At the DFT (r2SCAN) level, the O(N)–Hf(Al) complex in w-aluminum nitride (q = -1, point group Cs) shows a mean separation of the defect's oxygen atom from 2 neighbouring aluminum atoms of 1.784 angstrom and a net μ_spin of 1 μ_B.